First-principles data

1. antifluorite dicalcium stannide, (311) face, 11.3 Å thick: r2SCAN average nearest-neighbor distance ⟨dNN⟩ 3.076 Å, film thickness (nucleus to nucleus) 9.769 Å, shortest interatomic distance 2.933 Å
2. tetragonal Sr₂CrTaO₆ (I4/m), indium at the strontium position, sublattice concentration 1/8: GW (G0W0@r2SCAN) (remark: not the ground state) calculated max. energy gap near EF 1.495 eV, calculated energy gap between occupied and unoccupied states 1.328 eV